DFT results

## tetragonal CoTe (I4/m, tetragonal)
vdW-DF3-opt2 results
density of states within about 0.2 eV of the Fermi level: 0.817 states/eV per atom

## Cd3Zn2Se3Te2 (R3m), at 2 GPa
mBEEF results
density of states within about 0.2 eV of the Fermi level: 0.225 states/eV per atom

## orthorhombic Cu6GaSb (Pmm2, orthorhombic), strained +4.5% in shear between [001] and [100]
PBEsol+D3 results
density of states within about 0.2 eV of the Fermi level: 0.270 states/eV per atom

## monoclinic Ca2RuIrO6 (C2/m, monoclinic)
vdW-DF-cx results
density of states within about 0.2 eV of the Fermi level: 0.675 states/eV per atom
spin polarisation near the Fermi level: -1.52 %
largest spin moment on one atom: 0.184 μB

## orthorhombic Ag3Cu (Pmmn, orthorhombic)
r²SCAN results
density of states within about 0.2 eV of the Fermi level: 0.283 states/eV per atom

## tetragonal V5Mo2 (I4/mmm, tetragonal)
r2SCAN+rVV10 results
density of states within about 0.2 eV of the Fermi level: 1.188 states/eV per atom

## orthorhombic Hf3Fe (Cmcm, orthorhombic), (001) in-plane biaxial strain of +3%
SCAN+rVV10 results
density of states within about 0.2 eV of the Fermi level: 1.160 states/eV per atom

## orthorhombic Rh2NiCuAl4 (Amm2, orthorhombic)
r2SCAN+rVV10+SOC results
density of states within about 0.2 eV of the Fermi level: 0.367 states/eV per atom